* CaNiO3 (space group I4/mcm), (100) facet, slab thickness = 10.1 Å: hybrid DFT (HSE06) (remark: doubtful: it includes the strain energy of another functional's geometry) surface energy 0.8 J/m2
* CaHgBr2 (space group R-3m), (11-20) facet, slab thickness = 6.2 Å: rev-vdW-DF2 (remark: doubtful: it includes the strain energy of another functional's geometry) surface energy 0.3 J/m2
* Sc2InN3 (space group Cmcm), (001) facet, slab thickness = 9.1 Å: DFT (PBEsol) surface energy 1.1 J/m2
* Hf3PTe3 (space group P21/m), (010) facet, slab thickness = 9.6 Å: r2SCAN+SOC (remark: doubtful: it includes the strain energy of another functional's geometry) surface energy 1.0 J/m2
* TaW5Mo4 (space group P4/mmm), (110) facet, slab thickness = 4.5 Å: PET-OMAD-S (machine-learned potential) surface energy 3.1 J/m2
* Sr2TeH2 (space group I4/mmm), (100) facet, slab thickness = 6.2 Å: mBEEF (remark: doubtful: it includes the strain energy of another functional's geometry) surface energy 1.0 J/m2
* YZr4N4 (space group I4/m), (001) facet, slab thickness = 6.8 Å: DFT (PBEsol) surface energy 1.6 J/m2
* C40 TaSi2 (space group P6422), (11-20) surface, 10.3 Å film: r2SCAN+SOC (remark: doubtful: it includes the strain energy of another functional's geometry) surface energy 2.4 J/m2